Calculated properties

- aluminum (Al) (Fm-3m, No. 225), brittle cleavage along a (111) sheet of Be solutes occupying Al lattice sites, Be areal density 3.63 nm⁻², i.e. 1 per 4 in-plane primitive cells, uncharged cell, interlayer spacing 2.30 Å at the cut: RPBE on rescaled r2SCAN geometries (remark: the same calculation in r2SCAN missed its lab check) change in relaxed cleavage energy per beryllium atom (energy of segregation from the crystal to the cleaved surface, negative means embrittlement) 0.18 eV, relative change in relaxed W_sep vs. the pure crystal 6.7 %